First-principles data

Task: estimate the HISS result for Ca on Sn's site in rutile SnO2 in P42/mnm (net spin 2 μB at charge +2 and 3 μB at charge +1, in a metastable form at charge +2) (remark: may be a broken-symmetry spin state; the spin is unsure; this method missed its lab check).
Answer: (+2/+1) defect level above the top of the valence band 0.60 eV and (+2/+1) defect level below the bottom of the conduction band 3.45 eV